Simulation summary

| compound | space group | case | functional | remark | maximum zone-center phonon frequency (no LO-TO splitting) [cm-1] |
|---|---|---|---|---|---|
| AgInSeTe | I212121 | - | DFT-PBEsol | without LO-TO splitting | 190 |
| B6Ge | R-3m | - | rev-vdW-DF2 | without LO-TO splitting | 963 |
| MgTe | R-3m | (0001)-plane biaxial strain: +1%, cell clamped out of plane | r²SCAN+D3(BJ) | without LO-TO splitting | 253 |
| A15 Cr3Pt | Pm-3n | under 4.5 GPa pressure | DFT-r2SCAN | without LO-TO splitting | 264 |